Q: What does r²SCAN give for tetragonal Nb₅Si₃ (space group I4/mcm)?
A: The shear modulus is 135 GPa and the Young's modulus is 332 GPa.
Measurements on it find a Young's modulus of 330 GPa.